{"formula": "Ba2Ag4GeBi3", "sg": "P-4m2", "xc": "r²SCAN+rVV10", "ΔE_f [eV per atom]": -0.41}
{"formula": "In8Mg3", "sg": "C2/m", "xc": "r²SCAN", "average QTAIM atomic volume of Mg [Å^3]": 8.8, "average QTAIM atomic volume of In [Å^3]": 30.0}